Calculated properties

With GGA-PBEsol, we obtain for Ga3Al2PAs4 in R3m an electron band mass of 0.09 m_e.